Calculated properties

According to PW91, InPt4La (space group F-43m) ((001) plane strained biaxially by +1%, remaining dimensions unchanged) has a density of states within about 0.2 eV of the Fermi energy of 0.459 states/eV per atom.

According to revPBE, Mg2Pt (space group Fm-3m) has a C44 of 22.04 GPa.